silver cobalt fluoride Ag$_5$CoF$_8$ (space group I$\bar{4}$)
functional: r²SCAN+U
CBM effective mass: 13.00 m₀

BiB2O4F (space group P32)
functional: r²SCAN shifted to the HSE06 gap
direct absorption edge (α = 1 μm⁻¹): 5.95 eV
computed energy difference ΔE (absorption onset minus band gap): 0.00 eV
direct absorption edge (α = 10 μm⁻¹): 6.12 eV
direct optical absorption coefficient α at λ = 589 nm: 0.00 per μm
ideal solar cell efficiency for a 0.5 μm thick absorber with direct absorption only: 0.0 %

La8CoNi2Rh (space group P2/m)
functional: r2SCAN meta-GGA
lanthanum 5d occupation number per atom: 2.2
normalized first moment of the occupied La 5d projected density of states about E$_F$: -1.61 eV
lanthanum 4f occupation number per atom: 0.2
normalized first moment of the occupied La 4f projected density of states about E$_F$: -1.70 eV
cobalt 3d occupation number per atom: 7.9
normalized first moment of the occupied Co 3d projected density of states about E$_F$: -1.79 eV

barium palladium silicide BaPd$_4$Si$_4$ (space group I4/m)
functional: r2SCAN meta-GGA
barium 5p occupation number per atom: 6.0
normalized first moment of the occupied Ba 5p projected density of states about E$_F$: -14.25 eV
palladium 4d occupation number per atom: 9.3
normalized first moment of the occupied Pd 4d projected density of states about E$_F$: -4.52 eV
silicon 3p occupation number per atom: 2.9
normalized first moment of the occupied Si 3p projected density of states about E$_F$: -4.40 eV